SCAN run on tetragonal MgYAg2 (P4/mmm) finished: density of states within about 0.4 eV of the Fermi energy = 0.509 states/eV per atom
rSCAN run on Ti2CdC MAX phase finished: cell volume per atom = 14.9 Å3/atom
DFT-r2SCAN run on monoclinic Bi2Te2O7 (C2/m), -1% uniaxial strain along [100] finished: lattice constant a = 8.080 Å, length of lattice vector b = 7.850 Å, lattice constant c = 5.906 Å, density ρ = 7.034 g/cm³, mean nearest-neighbour distance = 2.016 Å, shortest Te–neighbor distance in the first coordination shell = 1.898 Å
DFT-r2SCAN run on Ge2ZnS2Te (P3m1) (remark: doubtful: it relaxed to a cell whose proportions differ from the given one's by over 8%) finished: bulk modulus B_0 = 20 GPa
PBEsol+DMFT run on orthorhombic Fe5Pt (Cmmm) finished: max. long-lived d moment (PM state) = 2.253 μB, maximum instantaneous local moment of a d shell = 2.605 μB
SG4 run on MgPtCuIn (F-43m) finished: cell volume per atom = 16.0 Å3/atom
HISS run on tetragonal Cs2TeI4 (I4/mmm) finished: bulk modulus B_0 = 7 GPa
vdW-DF3-opt1 run on tetragonal SrMgGa3 (I-4m2) finished: calculated band gap = 0.00 eV